formula & symmetry & functional & remark & result \\
\hline
Ga$_2$Al$_2$As$_3$Sb & R3m, rhombohedral & TASK & - & reciprocal of the direction-averaged inverse hole effective mass 0.195 mₑ \\
Mg$_2$AsSbO$_6$ & R$\bar{3}$, rhombohedral & PBEsol & - & reciprocal of the direction-averaged inverse hole effective mass 1.256 mₑ; Voigt–Reuss–Hill shear modulus 75.05 GPa; VRH-averaged elastic modulus E 190.7 GPa; elastic constant C$_{11}$ 284.2 GPa; elastic constant C$_{12}$ 99.27 GPa \\
Al$_4$Se$_5$S & P1, triclinic & PBEsol & - & reciprocal of the direction-averaged inverse hole effective mass 1.069 mₑ; Voigt–Reuss–Hill shear modulus 21.80 GPa; VRH-averaged elastic modulus E 53.48 GPa; highest Γ-point phonon frequency of the simulation cell 421.8 1/cm; Al$_2$Se$_3$–Al$_2$S$_3$ mixing energy (Cc endmembers as reference) 3.936 meV atom⁻¹; VRH Poisson's ratio 0.226 \\
indium telluride In$_2$Te$_5$ & I4/m, tetragonal & PBEsol & - & reciprocal of the direction-averaged inverse hole effective mass 0.289 mₑ; Voigt–Reuss–Hill shear modulus 15.21 GPa; VRH-averaged elastic modulus E 36.29 GPa; elastic constant C$_{11}$ 42.26 GPa; elastic constant C$_{12}$ 3.59 GPa; elastic constant C$_{13}$ 8.46 GPa \\
barium strontium telluride Ba$_4$SrTe$_5$ & R$\bar{3}$m, rhombohedral & PBEsol & - & reciprocal of the direction-averaged inverse hole effective mass 0.362 mₑ; Voigt–Reuss–Hill shear modulus 18.42 GPa; VRH-averaged elastic modulus E 46.54 GPa; elastic constant C$_{11}$ 55.84 GPa; elastic constant C$_{12}$ 17.24 GPa \\
sodium bismuth titanium oxide NaBiTi$_2$O$_6$ & Imm2, orthorhombic & SCAN+rVV10 & - & reciprocal of the direction-averaged inverse hole effective mass 1.391 mₑ \\
lithium bismuth chloride LiBiCl$_6$ & P312, trigonal & HSE06 & doubtful & reciprocal of the direction-averaged inverse hole effective mass 2.303 mₑ \\
cesium silver antimonide Cs$_3$Ag$_3$Sb$_2$ & R$\bar{3}$m, rhombohedral & PBEsol & - & reciprocal of the direction-averaged inverse hole effective mass 0.669 mₑ; Voigt–Reuss–Hill shear modulus 6.94 GPa; VRH-averaged elastic modulus E 18.46 GPa; elastic constant C$_{11}$ 27.70 GPa; elastic constant C$_{12}$ 11.48 GPa \\
W$_2$MoS$_3$Se$_3$ & Cm, monoclinic & GFN1-xTB (tight binding) & doubtful: it relaxed to a cell whose proportions differ from the given one's by over 8% & reciprocal of the direction-averaged inverse hole effective mass 0.761 mₑ \\
CaSiN$_2$ & I$\bar{4}$2d, tetragonal & r2SCAN & - & reciprocal of the direction-averaged inverse hole effective mass 1.318 mₑ \\
Gd2Si2O7 & C2/m & PBEsol & doubtful & reciprocal of the direction-averaged inverse hole effective mass 1.272 mₑ \\
NaLi$_2$Zr$_3$Rh$_3$Sn$_3$ & Imm2, orthorhombic & WC & doubtful & reciprocal of the direction-averaged inverse hole effective mass 0.983 mₑ \\